Calculated properties

compound & case & theory & remark & result \\
\hline
clean Si(001)-2×1 & reaction NH3(g) → NH2* + H* (dissociative adsorption) at facing atoms of two dimer rows (bare Si and bare Si), 2.36 nm² cell & r²SCAN+rVV10 & the path was followed in a higher electronic state & zero-point correction to the reaction energy (from the separated reactants to the product) 0.00 eV \\
hydrogen-passivated (2×1) reconstruction of the silicon (001) surface, outside the reaction site & reaction BH3(g) → BH2* + H* (dissociative adsorption; BH2 goes to the Ge atom and H to the Si atom) at the two atoms of one dimer (bare Si and bare Ge), cell cross-section 2.36 nm² parallel to the surface & r²SCAN+rVV10 & other bonds change too & ZPE contribution to the overall reaction energy, from the separated reactants to the product 0.08 eV \\